When Cl2* ⟶ 2 Cl* on CoSi2(111) with Si termination is calculated with rev-vdW-DF2 (remark: this method missed its lab check; no saddle, as the path falls straight to the products; a reactant or product has no intact minimum), the top of the proposed energy profile, with the gas-phase reactant as the zero of energy is -0.44 eV.

When substitutional copper in diamond cubic Si (Fd-3m, No. 227) (charge -2, spin 1/2, about Cs symmetry, nucleus: Si with 4 Si at 2.36 to 2.37 Å, 5.72 Å from the atom with the most spin, mean of 2 alike) is calculated with PBEsol on HSE06 geometries, the N↑ − N↓ in the atom's Voronoi cell is 0.036 electrons.

When interstitial O in amorphous In-Ga-O with an In/Ga atomic ratio of 3/1 (peroxide-type site, coordination in charge state 0: O_a (Ga 2.07 Å, In 2.25 Å, In 2.61 Å), O_b (In 2.05 Å, In 2.19 Å)) is calculated with hybrid DFT (HSE06) (remark: a learned potential made the glass; not checked against measurements, and a related check on crystals missed; one site in one model), the (0/2-) charge transition level above the VBM is 1.76 eV.

We ran transition-state theory on optB88-vdW//r²SCAN+rVV10 on chlorotrimethylsilane adsorbed on clean Ru(0001) (1.01 nm² supercell) (remark: not checked against measurements) and found that its k_B T² d ln k_des/dT for molecular desorption at 250 °C is 0.67 eV, its log10 of the molecular desorption rate constant in s⁻¹ at 150 °C is 7.9, its log10 of the molecular desorption rate constant in s⁻¹ at 250 °C is 9.4, its log10 of the molecular desorption rate constant in s⁻¹ at 350 °C is 10.4 and its log10 of the molecular desorption rate constant in s⁻¹ at 450 °C is 11.2.

When the gas-phase ion-pair formation e⁻ + BCl(NMe2)2 → BCl(NMe2)⁺ + NMe2⁻ + e⁻ is calculated with r²SCAN-D4//ωB97X-D3(BJ) (remark: not checked against measurements), the minimum energy thermochemically required for the reaction at 0 K is 10.50 eV.

We ran r²SCAN with spin–orbit coupling + Boltzmann transport with a constant relaxation time on half-Heusler LiInSn (crystal structure from r2SCAN) (remark: the same calculation in r2SCAN missed its lab check on Hall coefficients for a constant mean free path; its Fermi surface is small, so slight doping could change this greatly) and found that its low-field ordinary Hall constant at 295 K (positive if hole-like) is -227 ×10⁻¹⁰ m³/C.

When surface decomposition of SiBrI2* to SiBrI* + I* on the Si termination of NbSi2(10-12) is calculated with rev-vdW-DF2, the silicon-iodine distance in the activated complex (bond being broken) is 3.27 angstrom, the imaginary frequency of the transition state (magnitude, rigid slab) is 45 cm⁻¹, the q_Bader(ads) at the TS is -0.52 e and the ZPE difference between transition state and initial state is -0.01 eV.

We ran ωB97X-D3(BJ) on the gas-phase abstraction Ni(dmap)2 + H → Ni(CH3N(CH3)CH2C(CH3)O)(dmap) + H2 (dmap: 1-dimethylamino-2-propoxide) and found that its Hirshfeld charge of Ni in the first product is -0.02 e, its internuclear distance R(H–H) of the bond created in the second product is 0.76 angstrom and its Mayer bond order of the newly formed hydrogen–hydrogen bond in the second product is 1.00.

We ran RPBE on rescaled r²SCAN geometries on cleavage fracture on a (111) plane decorated with Sc_Al substitutional defects in Al (Fm-3m, No. 225) (scandium sheet concentration 3.63/nm², equivalent to 1 in every 4 primitive planar cells, neutral supercell, split at an interlayer distance of 2.30 Å) (remark: not checked against measurements) and found that its relaxed work of separation W_sep (both surfaces combined) is 1.574 J/m^2.

When the deposition reaction Rh(CH2CHCH2)3 + 9 O2 → Rh + 9 CO2 + 15/2 H2 (solid Rh, all other species gaseous) is calculated with CCSD(T) with measured sublimation enthalpies, the ΔH_r at 298 K is -39.39 eV.

We ran ωB97M-V//ωB97X-D3(BJ) on the gas-phase dissociation Te(NMe2)(OH)⁻ → Te(NMe2) + OH⁻ (remark: not checked against measurements) and found that its ΔE_diss(0 K) is 1.64 eV.

We ran ωB97M-V//ωB97X-D3(BJ) on the gas-phase silylation Nb(CH3)3Cl2 + SiH4 → Nb(SiH3)(CH3)3Cl + HCl (remark: not checked against measurements) and found that its H(products) − H(reactants) at 298 K is 152.6 kJ/mol, its reaction free energy ΔG at 100 °C and 1 bar is 150.8 kJ/mol, its reaction free energy ΔG at 200 °C and 1 bar is 149.1 kJ/mol, its reaction free energy ΔG at 300 °C and 1 bar is 147.0 kJ/mol and its reaction free energy ΔG at 400 °C and 1 bar is 144.5 kJ/mol.